{"formula": "non-crystalline In–Ga–Zn oxide with [In]:[Ga]:[Zn] = 3:2:1", "case": "Ga atom (bonded to 6 O; 3.04 Å from the defect) at interstitial H (charge +1; as a hydroxyl; nearest metals In at 2.4 Å, In at 2.6 Å, Ga at 3.0 Å, In at 3.1 Å and In at 3.3 Å)", "xc": "r2SCAN", "remark": "not checked against measurements; a learned potential made the glass; without the cell's charged background, about 0.2 eV higher per unit of positive charge; with the core hole its sign may differ", "initial-state contribution to the Ga 1s binding energy shift from the average over Ga atoms in the defect-free film [eV]": -0.08, "initial-state chemical shift of the Ga 1s XPS binding energy from the same atom's defect-free value [eV]": 0.04}
{"formula": "a-GaZnO (Ga:Zn = 2:1)", "case": "Ga atom (bonded to 5 O; 3.79 Å from the defect) at an O vacancy (charge 0; the missing O was bonded to 2 Ga and 1 Zn; nearest metals Ga at 1.5 Å, Ga at 1.6 Å, Zn at 1.6 Å, Zn at 3.7 Å and Ga at 3.8 Å)", "xc": "r2SCAN", "remark": "not checked against measurements; a learned potential made the glass; with the core hole its sign may differ", "initial-state contribution to the Ga 1s binding energy shift from the average over Ga atoms in the defect-free film [eV]": 0.06, "initial-state chemical shift of the Ga 1s XPS binding energy from the same atom's defect-free value [eV]": -0.11}
{"formula": "amorphous In-Ga-Zn oxide (In:Ga:Zn = 2:3:1)", "case": "Ga atom (bonded to 4 O; 3.70 Å from the defect) at an O vacancy holding two H (charge 0; as two H on metals; the missing O was bonded to 1 In and 2 Ga; nearest metals Ga at 1.8 Å, In at 2.2 Å, Ga at 2.4 Å, Ga at 3.4 Å and Ga at 3.8 Å)", "xc": "r2SCAN", "remark": "not checked against measurements; a learned potential made the glass; with the core hole its sign may differ", "initial-state contribution to the Ga 1s binding energy shift from the average over Ga atoms in the defect-free film [eV]": -0.05, "initial-state chemical shift of the Ga 1s XPS binding energy from the same atom's defect-free value [eV]": -0.09}
{"formula": "a-GaZnO (Ga:Zn = 1:1)", "case": "Ga atom (bonded to 4 O; 3.04 Å from the defect) at interstitial H (charge -1; as a hydroxyl; nearest metals Ga at 2.3 Å, Zn at 2.4 Å, Zn at 2.6 Å, Zn at 2.7 Å and Zn at 2.9 Å)", "xc": "r2SCAN", "remark": "not checked against measurements; a learned potential made the glass; metals trap two of the electrons; without the cell's charged background, about 0.2 eV higher per unit of positive charge; with the core hole its sign may differ", "initial-state contribution to the Ga 1s binding energy shift from the average over Ga atoms in the defect-free film [eV]": 0.04, "initial-state chemical shift of the Ga 1s XPS binding energy from the same atom's defect-free value [eV]": -0.39}
{"formula": "non-crystalline In–Ga–Zn oxide with [In]:[Ga]:[Zn] = 2:1:1", "case": "Ga atom (bonded to 4 O; 3.74 Å from the defect) at an O vacancy holding one H (charge -1; as H on metal; the missing O was bonded to 1 Ga and 2 Zn; nearest metals Zn at 1.6 Å, Ga at 1.6 Å, Zn at 2.6 Å, Zn at 2.7 Å and Zn at 3.4 Å)", "xc": "r2SCAN", "remark": "not checked against measurements; a learned potential made the glass; it may ionize in a larger cell; metals trap two of the electrons, and in HSE06 such forms are almost never as stable as charge +1; without the cell's charged background, about 0.2 eV higher per unit of positive charge; with the core hole its sign may differ", "initial-state contribution to the Ga 1s binding energy shift from the average over Ga atoms in the defect-free film [eV]": -0.25, "initial-state chemical shift of the Ga 1s XPS binding energy from the same atom's defect-free value [eV]": -0.01}
{"formula": "amorphous In-Ga-Zn oxide (In:Ga:Zn = 1:3:2)", "case": "Ga atom (bonded to 5 O and 1 H; to 5 O without the defect; 2.15 Å from the defect) at an O vacancy holding two H (charge +2; as one H on metal and a hydroxyl; the missing O was bonded to 1 Ga and 3 Zn; nearest metals Zn at 1.8 Å, Zn at 1.9 Å, Ga at 2.2 Å, Zn at 2.9 Å and Ga at 3.3 Å)", "xc": "r2SCAN", "remark": "not checked against measurements; a learned potential made the glass; without the cell's charged background, about 0.2 eV higher per unit of positive charge; with the core hole its sign may differ", "initial-state contribution to the Ga 1s binding energy shift from the average over Ga atoms in the defect-free film [eV]": 0.21, "initial-state chemical shift of the Ga 1s XPS binding energy from the same atom's defect-free value [eV]": 0.42}
{"formula": "amorphous In-Ga oxide (In:Ga = 1:5)", "case": "Ga atom (bonded to 5 O; 3.46 Å from the defect) at an O vacancy (charge 0; the missing O was bonded to 3 Ga; nearest metals Ga at 1.7 Å, Ga at 2.2 Å, Ga at 2.2 Å, Ga at 3.4 Å and Ga at 3.5 Å)", "xc": "r2SCAN", "remark": "not checked against measurements; a learned potential made the glass; includes a lasting rearrangement of the glass; with the core hole its sign may differ", "initial-state contribution to the Ga 1s binding energy shift from the average over Ga atoms in the defect-free film [eV]": 0.04, "initial-state chemical shift of the Ga 1s XPS binding energy from the same atom's defect-free value [eV]": 0.12}
{"formula": "InGaZnO4 in a low-density amorphous state at 5.53 g/cm³", "case": "Ga atom (bonded to 4 O; 3.69 Å from the defect) at an O vacancy (charge 0; the missing O was bonded to 2 In and 2 Ga; nearest metals Ga at 1.8 Å, In at 1.9 Å, Ga at 2.4 Å, In at 2.6 Å and Ga at 3.4 Å)", "xc": "r2SCAN", "remark": "not checked against measurements; a learned potential made the glass; with the core hole its sign may differ", "initial-state contribution to the Ga 1s binding energy shift from the average over Ga atoms in the defect-free film [eV]": 0.07, "initial-state chemical shift of the Ga 1s XPS binding energy from the same atom's defect-free value [eV]": -0.01}
{"formula": "a-InGaO (In:Ga = 2:1)", "case": "Ga atom (neighbours O at 1.89, 1.95, 1.97 and 1.98 Å; H at 1.65 Å; nearest metal Ga at 3.10 Å; 1.65 Å from the defect) at an O vacancy holding one H (charge +1; as H on metal; the missing O was bonded to 1 In and 2 Ga; nearest metals In at 1.6 Å, Ga at 1.9 Å, Ga at 3.2 Å, In at 3.2 Å and Ga at 3.3 Å)", "xc": "r2SCAN", "remark": "not checked against measurements; a learned potential made the glass; includes a lasting rearrangement of the glass; without the cell's charged background, about 0.2 eV higher per unit of positive charge; with the core hole its sign may differ", "initial-state contribution to the Ga 1s binding energy shift from the average over Ga atoms in the defect-free film [eV]": -0.12, "initial-state chemical shift of the Ga 1s XPS binding energy from the same atom's defect-free value [eV]": -0.17}
{"formula": "non-crystalline In–Ga–Zn oxide with [In]:[Ga]:[Zn] = 1:2:1", "case": "Ga atom (bonded to 4 O; 3.04 Å from the defect) at an O vacancy holding one H (charge +1; as H on metal; the missing O was bonded to 1 In and 2 Ga; nearest metals Ga at 1.7 Å, In at 2.7 Å, Ga at 2.9 Å, Ga at 3.0 Å and Zn at 3.1 Å)", "xc": "r2SCAN", "remark": "not checked against measurements; a learned potential made the glass; without the cell's charged background, about 0.2 eV higher per unit of positive charge; with the core hole its sign may differ", "initial-state contribution to the Ga 1s binding energy shift from the average over Ga atoms in the defect-free film [eV]": 0.01, "initial-state chemical shift of the Ga 1s XPS binding energy from the same atom's defect-free value [eV]": -0.12}
{"formula": "amorphous In-Ga oxide (In:Ga = 1:1)", "case": "Ga atom (bonded to 4 O; 2.81 Å from the defect) at an O vacancy (charge +2; the missing O was bonded to 3 In; nearest metals In at 2.7 Å, In at 2.7 Å, Ga at 2.8 Å, In at 2.9 Å and In at 3.2 Å)", "xc": "r2SCAN", "remark": "not checked against measurements; a learned potential made the glass; without the cell's charged background, about 0.2 eV higher per unit of positive charge; with the core hole its sign may differ", "initial-state contribution to the Ga 1s binding energy shift from the average over Ga atoms in the defect-free film [eV]": 0.00, "initial-state chemical shift of the Ga 1s XPS binding energy from the same atom's defect-free value [eV]": 0.09}
{"formula": "non-crystalline In–Ga–Zn oxide with [In]:[Ga]:[Zn] = 1:4:1", "case": "Ga atom (neighbours O at 1.83, 1.85, 1.85, 2.01 and 2.17 Å; nearest metal Ga at 2.93 Å), quenched structure 7, no defects", "xc": "r2SCAN", "remark": "not checked against measurements; a learned potential made the glass", "initial-state contribution to the Ga 1s binding energy shift from the average over Ga atoms in the defect-free film [eV]": -0.13}